Computed values

| formula | system | method | remark | result |
|---|---|---|---|---|
| amorphous In-Ga oxide (In:Ga = 1:5) | O atom (bonded to 3 Ga; 2.99 Å from the defect) at an O vacancy (charge 0; the missing O was bonded to 3 Ga; nearest metals Ga at 1.4 Å, Ga at 1.6 Å, Ga at 2.8 Å, Ga at 3.2 Å and Ga at 3.4 Å) | HSE06 on r2SCAN geometries | such values missed their lab check; a learned potential made the glass | C_Q(¹⁷O) 6.80 MHz |
| amorphous Ga-Zn oxide (Ga:Zn = 1:2) | O atom (bonded to 1 Ga and 2 Zn; 3.85 Å from the defect) at an O vacancy (charge +2; the missing O was bonded to 1 Ga and 3 Zn; nearest metals Zn at 2.3 Å, Zn at 2.8 Å, Zn at 3.3 Å, Zn at 3.3 Å and Zn at 3.6 Å) | r²SCAN | such values missed their lab check; a learned potential made the glass; includes a lasting rearrangement of the glass | C_Q(¹⁷O) 5.29 MHz; quadrupolar asymmetry 0.14 |
| a-InGaZnO (In:Ga:Zn = 3:1:2) | O atom (bonded to 3 In and 1 Zn; to 2 In and 2 Zn without the defect; 2.77 Å from the defect) at interstitial H (charge -1; as H on metal; nearest metals Zn at 1.6 Å, Zn at 1.8 Å, Zn at 3.0 Å, Zn at 3.6 Å and Ga at 3.7 Å) | LAK on r2SCAN geometries | such values missed their lab check; a learned potential made the glass; usually not the lowest form at this charge; includes a lasting rearrangement of the glass; the sign means little, as η is near 1 | C_Q(¹⁷O) 1.67 MHz |
| amorphous oxide of Ga and Zn in the atomic ratio 5:1 | O atom (bonded to 3 Ga at 1.88 to 2.01 Å), undefected host, quenched structure no. 4 | HSE06 on r2SCAN geometries | such values missed their lab check; a learned potential made the glass | C_Q(¹⁷O) 6.08 MHz |